Relaxed structures from a DFT study of the reaction Nb-O + HBr → Nb-Br + H-O of one molecule with one Nb-O bond in amorphous Nb2O5

They can include metastable forms, forms that only their symmetry keeps from distorting, and reference structures, such as a clean host or a free molecule. Many lattices were held, and may come from another functional. Learned potentials proposed many of the starting structures, and made any amorphous part.

A cell of the film after the reaction (1 Br, 1 H, 30 Nb and 75 O atoms), relaxed in r2SCAN+rVV10:
107
Lattice="11.7496 0.6329 -0.6674 0.645 11.8443 -0.1247 -0.666 -0.1258 11.2873" pbc="T T T"
O 10.479 11.935 -0.609
Nb 10.399 3.908 0.223
Nb 5.306 5.539 0.342
O 3.206 9.5 0.27
O 2.07 1.366 0.38
Nb 6.518 11.98 0.439
O 4.693 1.566 0.508
Nb 11.443 10.805 0.473
O 11.853 6.77 0.614
O 11.256 2.219 0.689
O 3.783 4.255 0.792
O 8.964 5.039 0.802
O 8.117 10.612 0.913
Nb 8.57 8.749 1.182
O 10.54 9.258 1.229
O 4.323 6.811 1.309
O 6.536 4.863 1.477
Nb 3.036 8.203 1.484
Nb 3.504 2.633 1.602
O 5.501 10.932 1.63
O 7.252 7.534 1.667
O 1.28 10.943 1.879
O 6.925 1.021 2.083
O 11.026 4.276 2.068
O 10.453 11.829 2.123
Nb 1.02 0.952 2.242
O 1.773 3.009 2.309
Nb 8.115 5.853 2.346
O 9.612 7.23 2.305
Nb 11.637 7.611 2.33
O 1.386 8.082 2.436
O 2.998 0.673 2.684
Nb 8.748 11.64 2.666
O 3.952 9.103 2.897
O 4.491 2.929 3.188
O 8.3 9.756 3.23
Nb 4.444 10.875 3.251
O 8.908 4.879 3.742
O 6.717 6.214 3.771
O 0.56 1.536 3.942
O 0.624 5.564 3.896
Nb 0.597 3.55 4.031
O 11.495 8.632 4.058
O 5.934 10.79 4.297
O 2.916 10.89 4.597
O 8.588 11.972 4.551
O 2.442 3.776 4.774
O 11.243 4.098 4.905
Nb 4.172 3.159 5.068
Nb 7.6 9.948 5.09
O 5.968 2.083 5.546
Nb 9.45 4.272 5.535
O 5.293 4.648 5.482
Nb 6.202 6.32 5.519
O 6.987 8.326 5.481
O 3.559 1.353 5.561
O 8.691 2.621 5.694
O 4.577 7.288 5.688
O 9.446 9.702 5.746
Nb 11.201 9.203 5.795
O 8.124 5.798 6.131
O 0.542 10.17 6.163
Nb 7.365 1.248 6.257
O 10.632 7.357 6.328
Nb 2.371 10.573 6.301
O 7.145 11.187 6.578
O 2.861 8.814 6.662
O 4.264 11.003 7.13
O 3.66 3.236 7.167
O 10.067 4.756 7.246
Nb 3.326 1.245 7.435
O 1.531 0.439 7.498
Nb 9.454 6.601 7.535
Nb 4.078 7.575 7.564
Br 10.263 11.947 7.56
O 5.862 6.514 7.685
O 3.2 5.87 7.786
O 8.22 7.992 7.933
O 7.271 1.805 8.044
O 5.489 8.912 8.224
O 0.421 8.502 8.257
Nb 5.876 10.776 8.32
O 4.868 0.896 8.4
H 8.436 10.397 8.477
Nb 3.005 4.239 8.734
O 10.675 7.018 9.041
O 7.772 10.853 9.026
O 2.438 2.214 9.058
O 8.177 5.737 9.121
O 3.044 8.15 9.145
Nb 7.002 7.073 9.203
O 1.668 10.779 9.471
O -0.437 1.555 9.568
Nb 8.015 1.086 9.687
O 1.435 4.728 9.659
Nb 1.114 0.902 9.786
Nb 1.436 8.931 9.77
O 4.372 4.359 9.904
O 5.347 10.882 10.125
O 8.668 2.718 10.313
O 11 4.544 10.447
O 11.599 9.835 10.356
O 5.573 6.574 10.461
O 6.535 1.009 10.712
O 7.797 8.189 10.686
Nb 0.151 5.666 10.82
O 1.388 7.113 11.094

A cell of the film after the reaction (1 Br, 1 H, 30 Nb and 75 O atoms), relaxed in r2SCAN+rVV10:
107
Lattice="11.3899 -0.5111 0.0413 -0.4884 11.5831 0.5263 0.0426 0.534 10.9137" pbc="T T T"
O 10.226 0.524 0.239
Nb 0.593 8.491 0.594
O 2.852 2.212 0.655
O 10.082 7.087 0.757
O 7.398 7.357 0.837
O 7.514 0.224 0.895
O 0.888 6.621 0.894
O 2.702 4.737 1.02
O 0.032 3.988 1.063
O 8.514 4.903 1.198
Nb 10.42 5.155 1.249
Nb 3.087 6.508 1.21
Nb 6.688 5.543 1.283
O 4.902 6.539 1.368
O 2.505 8.557 1.363
O 4.839 9.9 1.53
O 5.837 3.894 1.623
Nb 1.604 3.159 1.667
O 8.923 9.713 1.655
Nb 9.179 0.02 1.786
O 5.417 1.344 2.123
O 0.099 9.148 2.369
O 0.58 1.746 2.598
Nb 5.613 11.222 2.584
O 9.042 1.442 2.96
O 10.595 5.386 3.049
O 2.687 6.5 3.13
O 6.842 5.928 3.215
Nb 5.512 2.958 3.276
O 8.894 7.784 3.334
O 2.141 3.712 3.362
Br 2.346 11.211 3.362
O 7.243 10.533 3.514
O 9.911 10.684 3.781
O 4.614 4.505 3.932
Nb 10.411 8.745 3.892
O 7.135 2.906 4.102
Nb 0.391 0.777 4.183
O 4.22 1.992 4.351
Nb 2.874 5.186 4.386
Nb 7.505 7.088 4.486
O 5.874 8.309 4.616
O 5.19 11 4.559
O 9.915 3.663 4.745
Nb 8.817 2.178 4.9
O -0.287 7.838 4.879
O 3.307 8.772 4.982
Nb 10.699 5.396 5.135
H 4.443 11.38 5.065
O 10.424 1.05 5.202
O 1.119 5.47 5.193
O 0.323 10.416 5.212
O 7.836 0.445 5.252
O 1.677 1.45 5.408
O 8.793 6.118 5.415
O 8.292 8.855 5.469
Nb 6.909 10.315 5.507
O 3.824 6.289 5.763
Nb 2.207 9.963 5.867
Nb 3.432 1.819 6.069
O 3.101 3.84 6.24
Nb 4.756 7.965 6.204
O 3.224 11.392 6.405
O 6.683 7.033 6.477
O 5.363 2.164 6.617
O 8.145 2.668 6.64
O 5.557 9.723 6.808
O 10.569 5.036 7.063
O 10.189 8.572 7.16
O 3.296 8.797 7.339
Nb 8.359 8.181 7.43
O 7.867 10.156 7.457
O 5.516 4.531 7.624
Nb 3.616 5.136 7.595
O 1.174 9.646 7.57
Nb 6.611 2.506 7.874
O 2.067 6.365 7.933
O 3.165 1.63 7.972
O 4.722 6.806 8.015
O 6.923 0.636 8.197
O 8.481 6.322 8.186
Nb 6.547 6.001 8.481
Nb 9.568 4.532 8.553
O 10.62 11.324 8.616
O 10.182 2.654 8.715
Nb 2.132 8.045 8.694
O 6.811 8.19 8.716
Nb 10.96 9.438 8.709
O 7.649 4.086 8.771
Nb 6.463 10.301 8.846
O 3.207 4.165 9.094
O 9.205 8.697 9.259
Nb 11.017 1.151 9.42
O 5.331 2.507 9.45
O 0.355 8.214 9.463
O 4.698 10.003 9.572
O 1.301 2.116 9.68
Nb 3.511 2.296 9.741
O 10.292 5.22 10.018
O 1.805 10.025 10.124
O 3.17 7.713 10.198
O 6.262 5.889 10.258
O 7.505 10.325 10.328
O 3.735 0.497 10.505
O 10.766 9.841 10.733
Nb 3.538 10.287 11.011
Nb 8.761 9.036 11.221

A cell of the film after the reaction (1 Br, 1 H, 30 Nb and 75 O atoms), relaxed in r2SCAN+rVV10:
107
Lattice="11.3899 -0.5111 0.0413 -0.4884 11.5831 0.5263 0.0426 0.534 10.9137" pbc="T T T"
O 10.353 0.419 0.432
Nb 0.507 8.393 0.684
O 2.509 4.592 0.806
O 0.8 6.498 0.798
O 10.011 7.002 0.754
O 7.379 7.188 0.879
O 7.762 -0.025 0.984
O 3.307 2.161 0.968
O -0.078 3.822 1.012
Nb 3.019 6.385 0.996
Nb 10.354 5.003 1.124
O 4.832 6.26 1.092
O 8.455 4.729 1.209
Nb 6.58 5.272 1.29
Nb 3.23 9.998 1.265
Nb 1.643 3.027 1.511
O 2.461 8.237 1.647
O 5.068 9.615 1.59
O 5.799 3.666 1.765
O 9.045 9.467 1.884
Nb 9.355 -0.198 1.965
O 5.603 1.079 2.083
O 0.047 8.929 2.486
O 0.716 1.499 2.639
Nb 5.839 10.99 2.658
O 2.856 10.891 2.815
O 10.521 5.316 2.963
O 2.879 6.151 3.033
O 9.107 1.227 3.085
O 2.008 3.619 3.205
O 6.496 5.837 3.173
O 8.536 7.553 3.347
Nb 5.363 2.571 3.396
O 7.386 10.32 3.663
Nb 10.054 8.516 3.775
O 4.474 4.08 4.112
O 10.012 10.45 4.068
O 4.042 1.399 4.231
O 7.001 2.567 4.194
Nb 0.467 0.771 4.314
Nb 2.788 4.998 4.398
O 5.125 10.786 4.506
O 9.82 3.432 4.649
Nb 7.226 6.79 4.573
O 5.74 8.275 4.662
Nb 3.076 10.734 4.823
Nb 10.522 5.214 4.934
O 1.147 10.833 4.92
Nb 8.786 1.924 4.999
O 0.965 5.33 5.011
O 10.687 7.247 4.971
O 3.307 8.929 4.99
O 8.513 5.669 5.218
O 7.702 0.237 5.263
O 10.355 0.851 5.378
O 1.645 1.592 5.565
O 8.149 8.557 5.646
Nb 6.782 10.089 5.595
O 3.592 6.188 5.84
Nb 4.556 7.84 6.165
O 3.027 3.693 6.33
Nb 3.385 1.587 6.376
O 6.232 6.66 6.368
O 5.297 2.164 6.517
O 3.272 11.326 6.64
O 8.135 2.426 6.751
O 10.401 4.862 6.88
O 5.411 9.512 6.925
O 10.277 9.13 7.25
O 3.076 8.483 7.427
O 7.693 10.103 7.544
O 5.523 4.452 7.599
Nb 8.532 8.299 7.621
Nb 3.548 4.889 7.667
Nb 6.524 2.508 7.832
O 8.507 6.353 7.903
O 6.666 0.531 8.193
O 3.152 1.599 8.212
Br 1.422 5.99 8.222
O 4.597 6.674 8.24
O 1.392 10.599 8.198
Nb 6.607 5.949 8.404
O 11.177 0.068 8.496
Nb 9.577 4.538 8.487
O 7.701 4.097 8.616
O 6.816 8.009 8.624
Nb -0.339 10.216 8.852
Nb 6.191 10.263 8.883
O 10.28 2.8 8.966
H 4.157 7.11 9.03
Nb 2.587 9.283 8.961
O 3.465 4.053 9.27
O 9.258 8.647 9.378
O 4.358 9.974 9.415
O 0.651 8.629 9.502
O 5.566 2.532 9.551
Nb 11.221 1.413 9.761
O 10.176 5.407 9.947
Nb 3.776 2.233 10.067
O 6.4 5.729 10.194
O 3.083 7.741 10.155
O 1.503 2.399 10.304
O 7.293 10.097 10.357
O 4.169 0.475 10.572
O 1.873 10.316 10.837
O 10.711 9.824 10.886
Nb 8.648 8.924 11.289

A cell of the film after the reaction (1 Br, 1 H, 30 Nb and 75 O atoms), relaxed in r2SCAN+rVV10:
107
Lattice="11.7496 0.6329 -0.6674 0.645 11.8443 -0.1247 -0.666 -0.1258 11.2873" pbc="T T T"
O 10.518 11.881 -0.654
O 1.859 0.779 0.13
Nb 10.371 3.902 0.094
Nb 5.32 5.688 0.23
O 3.155 9.55 0.159
O 11.801 6.741 0.503
Nb 11.514 10.742 0.473
Nb 6.378 12.088 0.526
O 11.226 2.198 0.612
O 9.043 5.097 0.719
O 4.562 1.794 0.762
O 7.983 10.638 0.947
O 4.412 7.032 1.211
Nb 8.553 8.79 1.172
O 10.525 9.274 1.182
O 6.632 4.972 1.342
Nb 3.021 8.288 1.406
O 7.25 7.58 1.641
O 5.385 11.07 1.704
Nb 1.075 0.927 1.923
O 1.88 2.914 1.936
O 11.111 4.292 1.92
O 1.297 10.907 1.946
O 4.231 4.537 2.024
O 10.414 11.859 2.023
O 6.894 1.066 2.12
Nb 3.743 2.642 2.211
Nb 8.119 5.854 2.265
O 9.617 7.242 2.256
Nb 11.657 7.54 2.255
O 1.331 8.093 2.303
Nb 8.731 11.665 2.619
H 4.754 4.926 2.747
O 2.989 0.76 2.813
O 3.842 9.216 2.869
O 8.387 9.776 3.252
Nb 4.379 10.912 3.412
O 4.94 2.488 3.64
O 8.894 4.832 3.643
O 0.615 1.563 3.742
O 6.701 6.204 3.718
O 0.746 5.551 3.768
Nb 0.635 3.431 3.876
O 11.493 8.623 3.985
O 5.948 10.692 4.307
O 2.637 3.573 4.385
O 8.55 12.025 4.519
O 11.285 4.118 4.756
O 2.96 10.872 4.792
Nb 7.679 9.963 5.106
Nb 4.212 3.158 5.324
Nb 9.486 4.226 5.416
O 5.221 4.742 5.436
O 7.091 8.315 5.443
Nb 6.248 6.371 5.485
O 8.749 2.566 5.566
O 3.705 1.264 5.719
O 4.63 7.347 5.734
Nb 11.223 9.139 5.739
O 9.53 9.843 5.835
O 6.021 2.326 6.118
O 8.129 5.736 6.057
Nb 7.396 1.222 6.242
O 10.566 7.314 6.227
O 0.543 10.126 6.322
Nb 2.392 10.525 6.508
O 7.164 11.22 6.535
O 2.922 8.765 6.771
O 10.082 4.696 7.141
O 3.441 3.261 7.19
O 1.507 0.532 7.435
O 4.188 11.008 7.404
Nb 9.448 6.523 7.47
Nb 3.385 1.219 7.561
O 5.963 6.503 7.629
Nb 4.194 7.518 7.643
O 8.247 7.971 7.833
O 8.108 1.287 7.948
O 3.367 5.802 7.966
O 0.429 8.281 8.199
O 5.607 8.871 8.345
O 5.034 0.91 8.362
Nb 6.004 10.773 8.472
O 11.08 1.851 8.69
Nb 2.856 4.218 8.911
O 10.631 7.042 8.989
O 8.224 5.774 9.098
O 1.669 10.589 9.051
O 7.718 10.983 9.07
O 2.389 2.157 9.16
O 1.104 4.72 9.197
Nb 7.079 7.158 9.154
O 3.112 8.09 9.196
Nb 0.951 0.708 9.53
Br 5.476 3.744 9.533
Nb 1.453 8.799 9.66
Nb 7.944 0.931 9.838
O 5.251 11.016 10.223
O 8.597 2.667 10.317
O 10.991 4.494 10.292
O 5.515 6.707 10.329
Nb 0.113 5.643 10.712
O 7.814 8.244 10.662
O 6.45 1.089 10.84
O 3.093 4.761 10.757
O 1.363 7.076 11.019
O -0.106 9.239 10.971

A cell of the film with the gas or its products, at a minimum along the reaction's path (1 Br, 1 H, 30 Nb and 75 O atoms), relaxed in r2SCAN+rVV10:
107
Lattice="11.51 -0.0138 0.5725 -0.0095 10.7479 0.6406 0.5719 0.6494 11.3502" pbc="T T T"
Nb 3.122 1.614 0.419
O 4.975 5.352 0.647
O 9.919 1.405 0.743
Nb 2.412 6.617 0.764
Br 7.855 5.002 0.926
Nb 5.604 3.232 1.049
O 10.663 5.422 0.952
Nb 10.22 7.397 0.975
O 3.7 3.213 1.346
O 3.963 7.695 1.378
O 1.714 1.239 1.622
O 7.27 2.277 1.595
O 0.745 7.075 1.609
O 8.219 10.375 1.922
Nb 8.817 1.54 2.283
O 2.97 5.721 2.331
O 6.294 7.466 2.438
Nb 6.653 9.429 2.503
Nb 4.805 6.311 2.741
O 5.74 4.518 2.767
O 9.879 7.58 2.888
O 9.379 3.267 2.953
Nb 0.805 0.557 3.148
O 0.91 9.398 3.083
O 10.633 0.757 3.167
O 5.377 2.164 3.332
Nb 0.149 7.801 3.356
O 5.506 10.427 3.48
O 2.946 0.378 3.822
O 8.224 5.808 3.767
O 8.199 0.907 3.98
O 4.19 7.741 4.026
O 7.773 8.926 4.08
O 0.861 2.163 4.248
Nb 4.583 0.642 4.396
Nb 9.151 4.271 4.487
O 1.264 6.918 4.513
Nb 5.581 3.669 4.596
O 10.912 4.759 4.669
O 4.952 5.58 4.692
Nb 8.469 7.393 4.769
O 7.386 3.301 4.972
O 4.109 2.503 5.232
O 10.212 8.11 5.332
O 1.757 4.492 5.47
O 0.453 10.285 5.526
Nb 4.88 7.401 5.722
O 9.729 2.769 5.785
O 6.752 7.283 5.765
O 4.832 9.428 5.812
O 6.391 0.66 5.871
Nb 8.281 1.235 5.857
Nb 11.722 3.371 6.018
O 8.871 5.85 6.208
Nb 1.306 6.138 6.341
O 5.483 3.89 6.642
O 4.074 0.598 6.653
O 3.275 6.605 6.667
O 0.456 7.773 6.774
O 9.356 10.577 6.954
O 0.543 2.572 7.091
Nb 4.422 2.494 7.255
O 11.14 5.19 7.292
Nb 10.93 9.348 7.285
O 7.895 1.915 7.633
Nb 5.404 9.911 7.681
O 2.833 3.206 7.812
O 4.968 7.984 7.769
Nb 9.297 5.841 8.056
O 9.462 7.991 8.177
O 7.176 9.546 8.233
O 1.673 5.942 8.364
O 8.508 4.239 8.48
O 2.54 8.635 8.593
Nb 3.383 6.859 8.738
O 5.523 2.174 8.782
Nb 1.35 2.43 8.869
O 4.819 5.619 8.928
O 11.576 9.918 8.914
O 1.948 0.648 9.118
Nb 7.317 2.815 9.174
O 7.715 6.585 9.152
O 4.856 10.161 9.476
Nb 8.229 8.683 9.562
O 11.066 1.516 9.662
O 10.393 5.846 9.702
Nb 1.42 9.552 9.763
O 0.577 3.824 9.931
Nb 6.054 6.355 10.219
O 0.507 7.828 10.164
O 8.932 10.265 10.211
O 2.845 2.802 10.277
O 8.322 1.914 10.363
O 6.598 4.345 10.416
O 4.337 7.613 10.353
O 6.643 8.235 10.582
Nb 11.988 5.67 10.652
O 2.468 6.082 10.672
Nb 9.929 0.734 10.813
H 9.152 5.396 11.041
O 2.621 9.098 11.234
O 9.31 8.074 11.329
Nb 4.83 9.676 11.299
O 5.711 2.242 11.619
O 11.239 9.948 11.832
O 3.945 11.125 12.003
O 6.423 10.248 12.118

A cell of the film with the gas or its products, at a minimum along the reaction's path (1 Br, 1 H, 30 Nb and 75 O atoms), relaxed in r2SCAN+rVV10:
107
Lattice="11.51 -0.0138 0.5725 -0.0095 10.7479 0.6406 0.5719 0.6494 11.3502" pbc="T T T"
Nb 3.135 1.615 0.418
O 4.806 5.326 0.638
O 9.91 1.442 0.703
H 7.927 2.8 0.846
Nb 2.436 6.6 0.764
O 10.554 5.438 0.905
Nb 10.179 7.394 0.958
Nb 5.558 3.283 1.116
O 3.652 3.217 1.383
O 3.965 7.715 1.389
O 7.394 2.32 1.516
O 1.745 1.19 1.644
O 0.744 7.05 1.587
O 8.279 10.383 1.957
Nb 9.081 1.337 2.432
O 2.946 5.768 2.39
O 6.274 7.506 2.464
Nb 6.679 9.44 2.489
O 5.665 4.566 2.795
Nb 4.768 6.365 2.794
O 9.429 3.183 2.918
O 9.885 7.621 2.873
O 0.951 9.4 3.084
Nb 0.975 0.543 3.245
O 10.676 0.654 3.213
O 5.459 2.201 3.276
Nb 0.169 7.807 3.327
O 5.508 10.456 3.433
O 8.264 5.825 3.734
O 2.994 0.399 3.842
O 8.09 0.927 3.977
O 4.158 7.764 4.072
O 7.773 8.941 4.086
O 0.835 2.189 4.184
Nb 4.688 0.672 4.354
Nb 9.187 4.275 4.39
O 1.26 6.932 4.513
Nb 5.611 3.711 4.605
O 10.934 4.774 4.595
O 4.99 5.622 4.742
Nb 8.498 7.405 4.761
O 7.42 3.347 4.948
O 4.151 2.518 5.18
O 10.233 8.147 5.307
O 1.797 4.498 5.436
O 0.543 10.278 5.551
O 9.741 2.801 5.752
O 6.784 7.301 5.775
Nb 4.916 7.437 5.756
O 4.948 9.481 5.776
O 6.317 0.819 5.894
Nb 8.3 1.321 5.898
Nb 11.746 3.428 6.02
O 8.908 5.891 6.192
Nb 1.312 6.149 6.336
O 4.016 0.598 6.635
O 5.513 3.885 6.643
O 3.292 6.62 6.67
O 0.44 7.769 6.78
O 9.403 10.655 6.901
O 0.595 2.562 7.043
Nb 4.453 2.468 7.22
O 11.175 5.155 7.218
Nb 10.937 9.362 7.292
O 7.917 1.943 7.627
O 4.942 8.052 7.745
Nb 5.387 9.976 7.677
O 2.875 3.188 7.808
Nb 9.237 5.871 8.06
O 9.443 8.082 8.137
O 7.168 9.649 8.214
O 1.69 5.941 8.35
O 8.484 4.253 8.485
O 2.525 8.636 8.604
O 5.538 2.101 8.745
Nb 3.395 6.862 8.737
Nb 1.37 2.447 8.854
O 4.861 5.677 8.913
O 11.575 9.926 8.908
O 7.679 6.64 9.042
O 1.934 0.663 9.132
Nb 7.278 2.853 9.206
O 10.473 5.96 9.545
Nb 8.222 8.738 9.525
O 4.822 10.159 9.477
O 11.065 1.547 9.612
Nb 1.431 9.557 9.786
O 0.558 3.854 9.874
O 0.492 7.851 10.173
O 8.924 10.317 10.174
O 2.832 2.817 10.29
Nb 6.077 6.371 10.277
O 8.307 1.95 10.367
O 6.457 4.274 10.368
O 4.343 7.631 10.361
Nb 11.951 5.7 10.619
O 6.643 8.261 10.554
O 2.443 6.098 10.663
Nb 9.951 0.762 10.778
O 2.618 9.092 11.246
O 9.272 8.132 11.313
Nb 4.848 9.675 11.295
O 5.698 2.254 11.698
O 11.222 9.981 11.81
Br 8.21 5.694 11.977
O 3.962 11.127 11.987
O 6.455 10.26 12.104

A cell of the film after the reaction (1 Br, 1 H, 30 Nb and 75 O atoms), relaxed in r2SCAN+rVV10:
107
Lattice="11.51 -0.0138 0.5725 -0.0095 10.7479 0.6406 0.5719 0.6494 11.3502" pbc="T T T"
Nb 3.108 1.63 0.42
O 5.092 1.613 0.404
H 7.397 1.779 0.519
O 4.796 5.353 0.647
O 9.957 1.389 0.741
Nb 2.465 6.593 0.769
O 10.573 5.412 0.91
Nb 10.192 7.349 0.965
Nb 5.51 3.315 1.143
O 3.607 3.277 1.34
O 7.339 2.183 1.435
O 3.973 7.734 1.392
O 1.731 1.216 1.64
O 0.762 7.036 1.59
O 8.269 10.362 1.885
Nb 9.025 1.563 2.37
O 2.966 5.792 2.415
O 6.29 7.54 2.459
Nb 6.689 9.473 2.472
O 5.665 4.6 2.804
Nb 4.785 6.406 2.803
O 9.318 3.329 2.916
O 9.902 7.623 2.87
O 0.921 9.411 3.071
Nb 0.892 0.556 3.212
O 10.678 0.781 3.211
O 5.438 2.263 3.265
Nb 0.176 7.801 3.32
O 5.55 10.498 3.454
O 3.005 0.416 3.818
O 8.241 5.882 3.76
O 8.181 0.974 3.968
O 4.173 7.793 4.079
O 7.802 8.985 4.071
O 0.893 2.19 4.229
Nb 4.67 0.687 4.347
Nb 9.168 4.37 4.503
O 1.273 6.947 4.517
Nb 5.613 3.741 4.616
O 10.944 4.778 4.585
O 5.035 5.667 4.757
Nb 8.485 7.461 4.779
O 7.41 3.366 4.973
O 4.171 2.531 5.196
O 10.24 8.136 5.322
O 1.806 4.509 5.444
O 0.525 10.286 5.541
O 9.754 2.825 5.758
O 6.812 7.36 5.818
Nb 4.925 7.46 5.769
O 4.923 9.493 5.788
O 6.385 0.768 5.866
Nb 8.314 1.303 5.871
Nb 11.759 3.415 6.016
O 8.914 5.827 6.177
Nb 1.332 6.153 6.337
O 4.064 0.625 6.635
O 5.495 3.922 6.658
O 3.313 6.634 6.672
O 0.462 7.776 6.787
O 9.403 10.643 6.917
O 0.571 2.57 7.059
Nb 4.444 2.502 7.236
O 11.182 5.179 7.216
Nb 10.948 9.355 7.288
O 7.929 1.966 7.627
Nb 5.416 9.984 7.676
O 2.852 3.196 7.804
O 4.965 8.062 7.756
Nb 9.276 5.876 8.06
O 9.446 8.056 8.119
O 7.188 9.639 8.237
O 1.713 5.935 8.351
O 8.508 4.272 8.502
O 2.54 8.633 8.597
O 5.545 2.13 8.748
Nb 3.42 6.859 8.746
Nb 1.355 2.434 8.858
O 4.886 5.68 8.915
O 11.573 9.914 8.916
O 1.933 0.65 9.117
O 7.706 6.636 9.067
Nb 7.3 2.86 9.184
O 10.497 5.95 9.548
Nb 8.232 8.712 9.535
O 4.841 10.175 9.471
O 11.057 1.543 9.643
Nb 1.441 9.541 9.776
O 0.56 3.846 9.888
O 0.51 7.834 10.178
O 8.939 10.301 10.191
O 2.823 2.809 10.271
Nb 6.104 6.364 10.29
O 8.287 1.942 10.405
O 6.45 4.259 10.377
O 4.36 7.637 10.359
Nb 11.979 5.688 10.619
O 6.665 8.257 10.572
O 2.467 6.09 10.666
Nb 9.973 0.689 10.799
O 2.627 9.08 11.244
O 9.295 8.096 11.304
Nb 4.829 9.697 11.291
O 11.24 9.955 11.814
Br 8.202 5.637 12.003
O 3.928 11.145 11.965
O 6.422 10.29 12.103

A cell of the film after the reaction (1 Br, 1 H, 30 Nb and 75 O atoms), relaxed in r2SCAN+rVV10:
107
Lattice="11.7496 0.6329 -0.6674 0.645 11.8443 -0.1247 -0.666 -0.1258 11.2873" pbc="T T T"
O 2.024 2.067 -0.097
H 1.186 2.579 -0.061
O 2.203 6.781 0.115
O 3.305 9.262 0.167
Nb 10.36 3.76 0.352
Nb 5.294 5.56 0.369
Nb 11.506 10.794 0.428
Nb 6.342 12.026 0.386
O 4.521 1.61 0.503
O 11.669 6.774 0.609
O 11.414 2.077 0.755
O 3.677 4.375 0.887
O 9.029 5.028 0.857
O 7.987 10.654 0.879
Nb 8.531 8.806 1.145
O 10.545 9.347 1.22
Nb 3.034 8.032 1.442
Nb 3.311 2.702 1.511
O 6.57 4.879 1.451
O 4.492 6.829 1.501
O 5.364 10.916 1.528
O 7.223 7.598 1.615
O 10.29 12.035 1.849
O 6.715 1.044 2.083
O 10.902 4.049 2.223
O 1.17 10.8 2.175
Nb 8.101 5.919 2.345
O 9.551 7.318 2.295
O 1.645 2.887 2.438
Nb 11.575 7.695 2.406
O 2.843 0.626 2.477
O 1.412 7.921 2.488
Nb 8.66 11.744 2.546
Nb 0.918 0.82 2.649
O 3.863 9.105 2.88
O 4.373 2.971 3.125
O 8.407 9.848 3.211
Nb 4.386 10.824 3.206
O 8.901 4.967 3.754
O 6.755 6.343 3.757
O 0.432 5.54 3.892
Nb 0.516 3.578 4.137
O 11.444 8.715 4.077
O 5.944 10.716 4.185
O 0.479 1.499 4.277
O 2.926 11.02 4.544
O 8.566 12.155 4.451
O 2.366 3.901 4.768
Nb 4.118 3.293 4.959
O 11.211 4.213 5.026
Nb 7.641 10.022 5.026
O 3.649 1.467 5.381
O 5.262 4.792 5.362
Nb 6.216 6.408 5.52
O 7.096 8.405 5.485
Nb 9.383 4.381 5.564
O 5.953 2.328 5.703
O 8.679 2.699 5.671
O 4.628 7.428 5.721
O 9.518 10.016 5.837
Nb 11.205 9.363 5.867
O 8.105 5.883 6.148
Nb 7.315 1.308 6.154
O 0.565 10.309 6.155
Nb 2.413 10.658 6.317
O 10.614 7.531 6.385
O 7.174 11.284 6.443
O 2.87 8.87 6.6
O 4.378 11.126 6.987
O 3.619 3.332 7.095
O 1.642 0.729 7.224
Nb 3.541 1.318 7.288
O 10.025 4.865 7.279
Nb 9.495 6.71 7.623
Nb 4.058 7.647 7.584
O 5.852 6.53 7.678
O 3.232 5.919 7.881
O 7.881 1.49 7.953
O 8.195 8.035 7.959
Br 10.806 2.042 8.104
O 5.151 0.992 8.179
O 5.467 8.93 8.276
Nb 5.979 10.82 8.288
O 0.248 8.87 8.374
O 2.218 10.714 8.478
Nb 2.971 4.233 8.741
O 2.701 2.025 9.03
O 7.693 11.005 8.964
O 8.165 5.791 9.149
O 10.745 7.028 9.085
O 2.875 8.222 9.084
Nb 6.959 7.102 9.188
Nb 1.252 0.691 9.392
O 1.358 4.579 9.593
Nb 1.525 9.365 9.713
Nb 7.902 0.89 9.767
O 4.291 4.344 9.98
O 5.179 11.076 10.004
O 9.905 11.664 10.417
O 8.655 2.539 10.526
O 5.514 6.604 10.458
O 11.027 4.365 10.564
O 1.455 11.293 10.583
O 7.775 8.252 10.661
O 6.424 1.096 10.775
Nb 0.094 5.551 10.954
O 0.046 9.096 11.134
